Computed values

Compound; Symmetry; Method; Formation energy referenced to the P4/mmm phases of YPd2Bi and AgPd2Bi [meV atom⁻¹]
YAgPd4Bi2; P4/mmm; PET-MAD-S 1.6 (machine-learned potential); -11.26